formula, symmetry, case, theory, remark, result
Ta4Pt (100) surface, I4/m, slab thickness = 3.5 Å, DFT-HSE06, -, DOS within ~0.2 eV of E_F 0.584 states/eV per atom
MoNi5, Cmmm, -, SCAN+rVV10, -, DOS within ~0.2 eV of E_F 0.867 states/eV per atom
CoPt3 (111) surface, Pm-3m, slab thickness = 8.8 Å, DFT-r2SCAN, doubtful, DOS within ~0.2 eV of E_F 0.942 states/eV per atom; spin polarization near E_F -22.74 %
Mg4AgGa5 (110) surface, P4/mmm, slab thickness = 4.2 Å, DFT-HSE06, doubtful, DOS within ~0.2 eV of E_F 0.308 states/eV per atom
Ca5AuZn4 (110) surface, P4/mmm, slab thickness = 5.1 Å, DFT-PBEsol, -, DOS within ~0.2 eV of E_F 0.665 states/eV per atom
Pt2Cu, -, "(0001) thin film, thickness ~13 Å, Au replacing the outermost Pt atoms", LDA (VWN), -, DOS within ~0.2 eV of E_F 0.572 states/eV per atom
PdAg3 (100) surface, Pmmn, slab thickness = 7.0 Å, DFT-PBEsol, doubtful, DOS within ~0.2 eV of E_F 0.313 states/eV per atom
NbW3Mo, Fmm2, "(010) surface, 9.0 Å film", rev-vdW-DF2, -, DOS within ~0.2 eV of E_F 0.814 states/eV per atom
TiNb3C3 (11-20) surface, R3m, slab thickness = 6.2 Å, DFT-PBEsol, -, DOS within ~0.2 eV of E_F 0.725 states/eV per atom
VRuAg2, P4/nmm, "(101) surface, 8.6 Å film", r²SCAN+SOC, -, DOS within ~0.2 eV of E_F 0.456 states/eV per atom
ordered Hf0.25Zr0.25Ti0.5N (110) surface, P4mm, slab thickness = 8.8 Å, MS-B86bl, -, DOS within ~0.2 eV of E_F 0.438 states/eV per atom
TiMoVO6 (100) surface, P4_2nm, slab thickness = 4.7 Å, DFT-PBEsol, -, DOS within ~0.2 eV of E_F 0.604 states/eV per atom